Calculated properties

With DFT (r2SCAN), we obtain for TaW5Mo4 [P4/mmm, No. 123] (remark: doubtful) an electronic DOS in a window of about ±0.2 eV centered on the Fermi energy of 0.498 states/eV per atom.
With hybrid DFT (HSE06), we obtain for Y3NiZn2Al3 [P-62m] (-1% uniaxial strain along [0001]) an electronic DOS in a window of about ±0.2 eV centered on the Fermi energy of 0.418 states/eV per atom.
Calculations on W2VSe4Te2 [P3m1, No. 156] (-3% biaxial strain in the (0001) plane) with DFT-PBEsol yield an electronic DOS in a window of about ±0.2 eV centered on the Fermi energy of 0.245 states/eV per atom, a spin polarisation in the vicinity of the Fermi level of -35.32 % and a largest on-site spin moment of 0.889 μB.
With r2SCAN+D3(BJ), we obtain for Nb2WSe6 [C2/m, No. 12] (remark: doubtful) an electronic DOS in a window of about ±0.2 eV centered on the Fermi energy of 0.281 states/eV per atom.
With GAM, we obtain for Zr5TaGe4 [P4/m] (remark: doubtful: the k-mesh, or the interpolation on it, may be too coarse) an electronic DOS in a window of about ±0.2 eV centered on the Fermi energy of 0.592 states/eV per atom.
Calculations on HfTi2SSe5 [P3m1, No. 156] with DFT (LDA) yield an electronic DOS in a window of about ±0.2 eV centered on the Fermi energy of 0.237 states/eV per atom.
With DFT (LDA), we obtain for Au3Ga [Immm, No. 71] an electronic DOS in a window of about ±0.2 eV centered on the Fermi energy of 0.235 states/eV per atom and an average Fermi velocity of 8.360 10⁵ m/s.
Calculations on W4Fe [I4/m, No. 87] with DFT (r2SCAN) yield an electronic DOS in a window of about ±0.2 eV centered on the Fermi energy of 0.538 states/eV per atom, a spin polarisation in the vicinity of the Fermi level of 25.17 % and a largest on-site spin moment of 2.539 μB.
Calculations on ZrAu4 [I4/m, No. 87] with r2SCAN+SOC yield an electronic DOS in a window of about ±0.2 eV centered on the Fermi energy of 0.355 states/eV per atom.
Calculations on Mo3Ru3AgAl [Pmm2, No. 25] (+1.5% shear strain between [010] and [001]) with SOGGA yield an electronic DOS in a window of about ±0.2 eV centered on the Fermi energy of 0.952 states/eV per atom, an energy relative to the unstrained structure of 0.557 meV/atom and a shearing stress (τ) of 0.837 GPa.
Calculations on SnSbO4 [I-4m2, No. 119] (on the lattice of SnBiO4) with optB88-vdW yield an electronic DOS in a window of about ±0.2 eV centered on the Fermi energy of 0.238 states/eV per atom.
With hybrid DFT (HSE06), we obtain for YGe [P63/mmc, No. 194] (started as NiAs type) an electronic DOS in a window of about ±0.2 eV centered on the Fermi energy of 0.661 states/eV per atom and an average Fermi velocity of 5.282 10⁵ m/s.